DFT results

Task: estimate the r²SCAN+U result for Ba2YWO6 (space group C2/m).
Answer: mean Bader charge (Ba) 1.58 e, mean Bader charge (Y) 2.20 e, mean Bader charge (W) 2.87 e and mean Bader charge (O) -1.37 e

Q: What does r²SCAN+rVV10 give for trigonal AgTlSbBr₆ (space group P3̄1c, #163)?
A: The nearest neighbours (Sb–Br) is 2.78 Å, the nearest neighbours (Ag–Br) is 2.81 Å and the nearest neighbours (Tl–Br) is 3.04 Å.